Crystal	Symmetry	Case	Method	Result
NiPt	P2	uniaxially strained by -1.6% along [001]	DFT-PBE	a-axis length 4.575 angstrom; b lattice parameter 5.415 angstrom; lattice constant c 4.556 angstrom; theoretical density 15.72 g/cm³; average nearest-neighbour interatomic distance 2.628 angstrom; minimum distance from Ni to its nearest neighbors 2.617 angstrom
Si2GeSn	Cm	uniaxially strained by -1% along [100]	DFT-PBEsol	a-axis length 17.54 angstrom; b lattice parameter 4.015 angstrom; lattice constant c 8.266 angstrom; theoretical density 4.356 g/cm³; average nearest-neighbour interatomic distance 2.428 angstrom; minimum distance from Si to its nearest neighbors 2.331 angstrom
Ti3CN2	Immm	(001) biaxial strain, ε = -0.8%	DFT-PBE	a-axis length 2.999 angstrom; b lattice parameter 4.235 angstrom; lattice constant c 9.132 angstrom; theoretical density 5.258 g/cm³; average nearest-neighbour interatomic distance 2.118 angstrom; minimum distance from Ti to its nearest neighbors 2.118 angstrom
TiSiN2O	Cc	-	DFT-r2SCAN	a-axis length 9.545 angstrom; b lattice parameter 5.802 angstrom; lattice constant c 5.085 angstrom; theoretical density 2.829 g/cm³; average nearest-neighbour interatomic distance 1.706 angstrom; lattice angle β of the conventional cell 90.25 °